Simulation summary

optB88-vdW//r2SCAN+rVV10 predicts that the reaction O-[C3H9Si]* + SiH2I2 → O-SiH2I* + [C3H9Si]I at a full inhibitor layer of (dimethylamino)trimethylsilane (bound by SiMe3(NMe2) + H* → SiC3H9* + C2H7N; 2.8 per nm²) on amorphous SiO2 with 4.1 OH per nm² (1.45 nm² cell) (remark: not checked against measurements; one patch of a glass that a learned potential made; the slab has a lower form) has an apparent barrier (transition state vs. separated reactants) of 1.66 eV, a reaction barrier from the adsorbed state of 2.23 eV, a ΔE_rxn (separated reactants → adsorbed products) of -0.15 eV and a reaction energy between isolated reactants and isolated products of 0.29 eV.
optB88-vdW//r2SCAN+rVV10 gives the reaction N-H* + RuCp2 → N-Ru(C5H5)* + CpH (RuCp2 = bis(cyclopentadienyl)ruthenium) on β-Si3N4(0001) slab with surface densities of 6.0 nm⁻² for Cl and 6.0 nm⁻² for NH (1.50 nm² periodic slab model) (remark: r2SCAN+rVV10 missed its lab check on barriers; a higher saddle may lie on the way) a reaction barrier from the adsorbed state of 4.67 eV and an apparent barrier (transition state vs. separated reactants) of 4.11 eV.
transition-state theory on optB88-vdW//r2SCAN+rVV10 predicts that H2O adsorbed on a full inhibitor layer of 3-hexyne (bound by hexyne → C6H9* + ½ H2; 3.0 per nm²) on clean (111) surface of platinum (lateral cell area 1.67 nm², under 10 Pa of gas) (remark: r2SCAN+rVV10 missed its lab check on layers' densities and losses) has a log10 of the equilibrium fractional coverage of the molecular (non-dissociated) precursor state at 250 °C, ignoring its reactions of -7.4.
optB88-vdW//r2SCAN+rVV10 predicts that the reaction O-H* + Ru(tmm)(CO)3 → O-Ru(CO)3(tmm·H)* (Ru(tmm)(CO)3 = tricarbonyl(trimethylenemethane)ruthenium) at a full inhibitor layer of ethanol (bound by EtOH + OH* → C2H5O* + H2O; 3.4 per nm²), less one molecule per cell, on native oxide of molybdenum, modeled as amorphous MoO3 with 4.1 OH per nm² (1.46 nm² periodic slab model) (remark: not checked against measurements; one patch of a glass that a learned potential made) has a ΔE_rxn (separated reactants → adsorbed products) of -1.45 eV.
transition-state theory on rev-vdW-DF2//r2SCAN+rVV10 gives HfCl4 adsorbed on a full inhibitor layer of 1-hexyne (bound by BuCCH + OH* → C6H9* + H2O; 5.0 per nm²), less one molecule per cell, on amorphous HfO2 with 6.7 OH/nm² (lateral cell area 1.19 nm², under 10 Pa of gas) (remark: not checked against measurements; it binds more strongly between the inhibitors; one patch of a glass that a learned potential made; rates may be too high at low temperature; with estimated vibrations) a log10 of the equilibrium fractional coverage of the molecular (non-dissociated) precursor state at 250 °C, ignoring its reactions of -8.5.
optB88-vdW//r2SCAN+rVV10 predicts that MoF6 adsorbed on a full inhibitor layer of butanethiol (bound by BuSH → C4H9S* + ½ H2; 6.1 per nm²) on bare W(110) (1.48 nm² cell) (remark: not checked against measurements; the adsorbed precursor is ionized, so this holds only at about one per cell) has an adsorption energy for molecular (undissociated) adsorption, negative if favorable of -1.56 eV.
transition-state theory on r2SCAN+rVV10 predicts that the reaction N-H* + MoCl5 → N-MoCl4* + HCl on 2×1 reconstruction of Si(100) with one NH2 and one H coadsorbed on each dimer and NH2 at the same end of every dimer in a row (lateral cell area 1.18 nm², under 10 Pa of gas) (remark: this method missed its lab check on sticking probabilities; a higher saddle may lie on the way; the saddle covers only part of the step; the saddle may be that of another motion) has a log10 of the reaction probability per surface collision at 250 °C of 0.0.
r2SCAN+rVV10 predicts that the reaction Ru(acac)(CO)2* + H2 → RuH(CO)2* + Hacac on TiN(111), with a full layer of O in the places of the next N, and H on one O in three, carrying the product of O-H* + Ru(acac)2(CO)2 → O-Ru(acac)(CO)2* + Hacac (1.62 nm² periodic slab model) (remark: the precursor's own reaction is doubtful) has a dTS(H–O) of the bond formed in the reaction of 1.25 Å, a dTS(Ru–H) of the bond formed in the reaction of 1.68 Å, a H-H distance at the transition state, for a bond that the reaction breaks of 1.11 Å, a shorter of the two scissile ruthenium–oxygen bond distances at the transition state of 2.10 Å, a ruthenium–oxygen distance in the transition state for the longer of the two such bonds broken in the reaction of 2.30 Å and a lower limit on the imaginary-mode wavenumber at the TS of 1323 cm⁻¹.
r2SCAN+rVV10 predicts that the reaction Ru(EtCp)2 → C14H17Ru* + H* (by C-H scission; Ru(EtCp)2 = bis(ethylcyclopentadienyl)ruthenium) at a full inhibitor layer of bis(dimethylamino)dimethylsilane (bound by SiMe2(NMe2)2 + H* → SiC4H12N* + C2H7N; 1.9 per nm²) on Ru(0001) surface covered by disordered RuO2 with 3.8 OH/nm² (Ru native-oxide model) (1.57 nm² periodic slab model) (remark: not checked against measurements; one patch of a glass that a learned potential made) has a ΔE_rxn (separated reactants → adsorbed products) of 1.61 eV.
transition-state theory on optB88-vdW//r2SCAN+rVV10 gives the reaction Co(iPr-amd)2 → C16H33CoN4* + H* (by C-H scission; Co(iPr-amd)2 = bis(N,N'-diisopropylacetamidinato)cobalt) on clean (0001) surface of ruthenium (lateral cell area 1.57 nm², under 10 Pa of gas) (remark: r2SCAN+rVV10 missed its lab check on sticking probabilities; assumes that the H is carried off; the adsorbed molecule has a nearly broken bond) a log10 of the site-normalized net reaction rate in s⁻¹ at 150 °C, with competing channels neglected of 4.1, a log10 of the site-normalized net reaction rate in s⁻¹ at 250 °C, with competing channels neglected of 4.1, a log10 of the site-normalized net reaction rate in s⁻¹ at 350 °C, with competing channels neglected of 4.1 and a log10 of the site-normalized net reaction rate in s⁻¹ at 450 °C, with competing channels neglected of 4.0.
RPBE//r2SCAN+rVV10 predicts that the reaction C8H18O3P* + H2 → OctPO3H2 + H* at a full inhibitor layer of octylphosphonic acid (bound by OctPO3H2 → PC8H18O3* + ½ H2; 5.4 per nm²) on clean (111) surface of copper (1.48 nm² periodic slab model) (remark: r2SCAN+rVV10 missed its lab check on layers' densities and losses) has a ΔE_rxn (separated reactants → adsorbed products) of 0.48 eV.
optB88-vdW//r2SCAN+rVV10 predicts that GaCl3 adsorbed on a full inhibitor layer of aniline (bound by aniline + OH* → C6H6N* + H2O; 4.5 per nm²), less one molecule per cell, on amorphous Al2O3 with 7.2 OH per nm² (1.11 nm² cell) (remark: not checked against measurements; it binds more strongly between the inhibitors; one patch of a glass that a learned potential made; the slab has a lower form) has an adsorption energy for molecular (undissociated) adsorption, negative if favorable of -1.26 eV.
rev-vdW-DF2//r2SCAN+rVV10 predicts that MoOCl4 adsorbed on hydroxyl-covered wurtzite ZnO(0001) (bridging OH coverage 5.6 nm⁻²) (1.08 nm² periodic slab model) (remark: not checked against measurements; a lower, reacted state exists; includes a rearrangement of the surface; the polar slab has an unscreened field) has an adsorption energy for molecular (undissociated) adsorption, negative if favorable of -3.16 eV.
transition-state theory on optB88-vdW//r2SCAN+rVV10 gives the reaction Ru(EtCp)(dmpd) → C14H19Ru* + H* (by C-H scission, with the H going to the surface's N; Ru(EtCp)(dmpd) = (2,4-dimethylpentadienyl)(ethylcyclopentadienyl)ruthenium) on distorted cubic TaN(100), bare (lateral cell area 1.54 nm², under 10 Pa of gas) (remark: r2SCAN+rVV10 missed its lab check on sticking probabilities; a higher saddle may lie on the way; a structure isn't fully relaxed; crowded by its periodic images; its electronic state is in doubt; the adsorbed molecule has a nearly broken bond; the ideal slab's distortion is peculiar to this cell; with estimated vibrations) a decadic logarithm of the rate coefficient in s⁻¹ for reaction out of the adsorbed state at 250 °C of -3.5.
HSE06-D3(BJ)//r2SCAN+rVV10 predicts that the reaction O-H* + Ru(tmm)(CO)3 → O-Ru(CO)3(tmm·H)* (Ru(tmm)(CO)3 = tricarbonyl(trimethylenemethane)ruthenium) at a full inhibitor layer of butanethiol (bound by BuSH + OH* → C4H9S* + H2O; 5.7 per nm²), less one molecule per cell, on wurtzite CoO(0001) with 5.7 bridging OH per nm² (a model of cobalt's native oxide) (1.40 nm² cell) (remark: not checked against measurements; other bonds change too) has a ΔE_rxn (separated reactants → adsorbed products) of 1.04 eV.
transition-state theory on rev-vdW-DF2//r2SCAN+rVV10 gives the reaction MoO2Cl2 → MoO2Cl* + Cl* at a full inhibitor layer of CF3C2H4SH (bound by CF3C2H4SH → C3H4SF3* + ½ H2; 5.9 per nm²), less one molecule per cell, on clean (110) surface of molybdenum (lateral cell area 1.54 nm², under 10 Pa of gas) (remark: not checked against measurements; from a constrained structure, not a true saddle; the rate leaves out the wait in a deeper state, so may be far too fast; the reference layer relaxed to a lower form; the top may be a constrained point on the way into the layer; the top of the way in, as none of the reaction's own was located; with estimated vibrations) a decadic logarithm of the rate coefficient in s⁻¹ for reaction out of the adsorbed state at 400 °C of 6.2.